1. BaMgZnGa2N4 [P2/m]: DFT-LDA magnetization M 0.00 μB per atom
2. La2FeMoO6 [P21/c]: r2SCAN+U with independent particles and r2SCAN+U's gap polarization-dependent absorption edge shift 0.08 eV, high-frequency dielectric constant ε∞ in the independent-particle approximation 6.02, α(589 nm) 17.64 per μm, theoretical maximum solar cell efficiency for a film 30 nm thick 11.1 %
3. wurtzite aluminium arsenide: r2SCAN meta-GGA density 3.70 g/cc, formation energy with respect to competing phases 6 meV/atom, cohesion energy 3.85 eV per atom; vs measured: AlAs (phase not stated): density = 3760 kg/m³ (4 K); AlAs (zincblende, F-43m): cohesive energy = 774 kJ/mol (298 K, atomization enthalpy from thermochemical data)
4. NbV3O8 [Cm]: r2SCAN+U bulk modulus 166 GPa